Computed values

[rev-vdW-DF2] dissociation of adsorbed SiHCl3 into adsorbed SiHCl2 and Cl on the Br-covered, Si-terminated Mo3Si(110) surface (7.4 Br nm⁻²), 1.35 nm² cell (remark: the barrier may be too high, as the path starts above the reactants' lowest state; the layer rearranges into a higher form than its reference, and a lower one may exist; a lower path may have been missed): transition-state Cl–Si bond length for the bond being broken = 2.60 angstrom, modulus of the imaginary harmonic frequency of the transition structure on a rigid slab = 40 1/cm, transition-state net Bader charge of the adsorbate = -0.41 e, ZPE correction to the forward barrier = -0.03 eV